Computed values

1. Ni₅ZnAl₆ [Cmmm]: DFT-r2SCAN mean Ni Bader volume 18.2 Å3, mean Zn Bader volume 16.6 Å3, mean Al Bader volume 6.4 Å3
2. K2ErBiTe4 [P2/m]: r2SCAN+rVV10 effective mass of electrons 0.28 m_0